Simulation summary

The (001) facet of CsCo2As2 (Amm2, orthorhombic) (non-spin-polarized) was studied in DFT-r2SCAN (remark: perhaps lowered by a distortion), where its surface formation energy equals 0.5 J/m².

The (01-15) facet of PbSnGe2Te4 (R3m, rhombohedral) was studied in r²SCAN+rVV10, where its surface formation energy equals 0.4 J/m².

The (010) facet of Cu2Mg2Hg3CdGa2Te10 (C2, monoclinic) was studied in r²SCAN+rVV10, where its surface formation energy equals 0.3 J/m².

Within DFT-r2SCAN, the (010) facet of Ta2NbB2 (Cmmm, orthorhombic) is found to have a surface formation energy of 3.5 J/m².